With LAK with a full core hole on r2SCAN geometries, we obtain for an O atom (of a hydroxyl; neighbours Ga at 1.89 Å (which has 4 O), In at 2.33 Å (6 O), In at 2.35 Å (6 O); H at 1.003 Å; 1.0 Å from the defect) at interstitial H (charge +1; as a hydroxyl; nearest metals Ga at 2.3 Å, In at 2.4 Å, Ga at 2.6 Å, In at 3.0 Å and In at 3.4 Å) in amorphous indium-gallium oxide (2:1 In:Ga) (1 eV broadening, energy scale calibrated to ZnO's measured peak) (remark: such values missed their lab check; a learned potential made the glass) a X-ray absorption onset E_onset at the O K edge (0.25 Mb criterion) of 533.83 eV, a centre of gravity of the oxygen K-edge X-ray absorption spectrum over 528–548 eV of 539.74 eV, a photon energy of the 1st of 4 absorption maxima at the oxygen K edge of 536.0 eV, an energy position of oxygen K-edge XANES peak 2 of 4 of 537.6 eV, an oxygen K-edge NEXAFS peak position (3rd peak out of 4) of 540.6 eV and an E_peak (O K-edge XAS, peak 4 of 4) of 544.7 eV. Calculations on an O atom (neighbours Zn at 1.96 Å (which has 5 O), Zn at 1.99 Å (4 O), Zn at 2.00 Å (4 O), In at 2.21 Å (6 O)) in a-InGaZnO₄ (cooling rate 3 K/ps) (defect-free, quenched sample 6, 1 eV broadening, energy scale calibrated to ZnO's measured peak) with r2SCAN with half a core hole (remark: such values missed their lab check; a learned potential made the glass) yield a X-ray absorption onset E_onset at the O K edge (0.25 Mb criterion) of 531.61 eV, a centre of gravity of the oxygen K-edge X-ray absorption spectrum over 528–548 eV of 538.88 eV, a photon energy of the 1st of 3 absorption maxima at the oxygen K edge of 534.1 eV, an energy position of oxygen K-edge XANES peak 2 of 3 of 537.1 eV and an oxygen K-edge NEXAFS peak position (3rd peak out of 3) of 539.4 eV.